Calculated properties

Ca6Ge2O (space group P2_1/c), S on the O site, site fraction 1/4 by r2SCAN+D3(BJ) -> substitution energy E_sub 2.42 eV
Zr4NiBi2(101) slab (space group I4/mcm), 11.5 Å slab by r2SCAN+rVV10 -> E_vac − EF 3.53 eV
Y2PtGa2(010) slab (space group C2/m), 4.3 Å slab by HSE06 (remark: doubtful: it includes the strain energy of another functional's geometry) -> surface energy per unit area 1.48 J/m^2
NiAl5(10-10) slab (space group P-3m1), 9.8 Å slab by MS0 -> E_vac − EF 4.01 eV
L12 Pd3Sn (space group Pm-3m), Ca substituting for Sn, 1 in 8 by HSE06 (remark: doubtful: it includes the strain energy of another functional's geometry) -> substitution energy E_sub 0.04 eV
Sr2Pd2Ga(100) slab (space group Immm), 6.5 Å slab by LDA -> density of states N(E) averaged over approximately EF ± 0.2 eV 0.603 states/eV per atom
Nb5In(110) slab (space group P4/mmm), 7.2 Å slab by HSEsol+SOC -> E_vac − EF 4.70 eV
In2AlP3 (space group C222_1) by HLE16 -> theoretical largest energy gap near the Fermi level 1.927 eV, theoretical gap between the highest occupied and lowest unoccupied levels 1.927 eV
Sc4SeS3 (space group Pm-3m), neutral Sc-site vacancy (next to 4 S and 2 Se), 32-atom supercell by HSE06 -> density of states N(E) averaged over approximately EF ± 0.4 eV 0.413 states/eV per atom
ZrSi2O6 (space group C2/c) by HSE06 -> a-axis lattice constant 9.917 Å, lattice constant b 9.189 Å, unit-cell edge length c 5.384 Å, crystallographic density Dx 3.487 g/cc, mean nearest-neighbour distance 1.660 Å, ∠(a, c) of the conventional cell 109.1 degrees
InGa4AlP6 (space group C2), Mg on the In site, site fraction 1/4 by r2SCAN -> theoretical largest energy gap near the Fermi level 1.873 eV, theoretical gap between the highest occupied and lowest unoccupied levels 0.000 eV
Cr2AlC (chromium aluminum carbide) (space group R-3m), Sn on the Al site, site fraction 1/7 by LDA -> density of states N(E) averaged over approximately EF ± 0.4 eV 0.981 states/eV per atom, spin polarisation near the Fermi level -6.66 %, total spin magnetic moment of the cell 6.23 Bohr magnetons, largest atomic spin magnetic moment 0.482 Bohr magnetons